First-principles data

Formula & System & Functional & Nearest-neighbor P–Al distance [Å] & Bond-stretching force constant k between P and its nearest Al neighbor [eV/Å²] & Nearest-neighbor P–As distance [Å] & Bond-stretching force constant k between P and its nearest As neighbor [eV/Å²] & d(P–Al) for the 2nd–3rd nearest Al atoms [Å] & P–Al stretching force constant for the 2nd to 3rd nearest Al atoms [eV/Å²] \\
\hline
aluminum arsenide (AlAs) & phosphorus interstitial, in the q = -1 charge state & r²SCAN & 2.26 & 9.8 & 2.31 & 9.9 & 2.41 & 4.5 \\